Crystal	Space group	Case	Functional	Surface energy [J/m^2]
clinopyroxene CaZnGe2O6	C2/c	(11-1) surface, ending in Ge over O	r2SCAN	1.01
Pr5Tl3	I4/mcm	(100) surface, ending in Pr over Tl	r2SCAN	0.99
Gd<sub>2</sub>Zn(SO<sub>4</sub>)<sub>2</sub>(TeO<sub>3</sub>)<sub>2</sub>(001) surface	#2	terminated by a half layer of Zn over O	r2SCAN	0.59
NdRh2P2	P4/nmm	(101) surface, ending in P over Rh	r2SCAN	1.16
La<sub>5</sub>B<sub>2</sub>N<sub>6</sub>(010) surface	#12	terminated by La<sub>5</sub>B<sub>2</sub>N<sub>6</sub> over La<sub>5</sub>B<sub>2</sub>N<sub>6</sub>	r2SCAN	1.16
β1-Cu<sub>3</sub>Al(110) surface	#225	terminated by Cu<sub>3</sub>Al over Cu<sub>3</sub>Al	r2SCAN	1.59
LaRhIn<sub>2</sub> intermetallic	#63	(112)-oriented surface, terminated by In over Rh	r2SCAN	0.87
scandium bismuth telluride (Sc<sub>4</sub>Bi<sub>3</sub>Te)	#65	(110)-oriented surface, terminated by a half layer of BiTe over 2 Sc	r2SCAN+rVV10	1.21
LaPdAl<sub>2</sub> intermetallic	#63	(001)-oriented surface, terminated by Al over LaPd	r2SCAN	1.41
BiRuSbO<sub>6</sub>(0001) surface	#163	terminated by a half layer of Bi over 3 O	r2SCAN	0.56
calcium ruthenium oxide (CaRu<sub>2</sub>O<sub>6</sub>)	#162	(10-11)-oriented surface, terminated by a half layer of Ca over O	r2SCAN	1.17
C15 YPt<sub>2</sub>(111) surface	-	terminated by a half layer of Pt over Y	r2SCAN	1.74
thallium nickelate(100) surface	#62	terminated by 2 O over TlO	r2SCAN	1.17
Mg<sub>2</sub>ZnSeS<sub>2</sub>(110) surface	#36	terminated by MgZnSeS over Mg<sub>2</sub>S<sub>2</sub>	r2SCAN	0.50
Bi5Fe2O12	C2/m	(11-1) surface, ending in Bi over 3 O	r2SCAN	0.29
gadolinium aluminum silicide (GdAl<sub>2</sub>Si<sub>2</sub>)	#164	(0001)-oriented surface, terminated by Al over Si	r2SCAN	0.89
double perovskite barium indium tantalate(110) surface	-	terminated by 2 O over Ba<sub>2</sub>InTaO<sub>2</sub>	r2SCAN	1.45
titanium vanadium indium carbide (TiVInC)	#164	(10-10)-oriented surface, terminated by In (out of TiVIn) over TiV (out of TiVIn) and 2 C	r2SCAN	1.80
YBiO4	P2/c	(111) surface, ending in half a plane of O over O, half a plane of O and O	r2SCAN	1.02
Al<sub>2</sub>SeS<sub>2</sub>(110) surface	#109	terminated by Al over a half layer of S and Se	r2SCAN+rVV10	0.66
SrPtIn intermetallic	#62	(001)-oriented surface, terminated by Sr over Pt	r2SCAN	0.91
zinc nickel oxide (Zn<sub>2</sub>Ni<sub>3</sub>O<sub>8</sub>)	#12	(110)-oriented surface, terminated by O over O and Zn	r2SCAN+U	1.43
Ba<sub>2</sub>InO<sub>3</sub>F(001) surface	#129	terminated by F over Ba	r2SCAN	0.36
calcium scandate(001) surface	#62	terminated by O over O and Ca	r2SCAN	1.24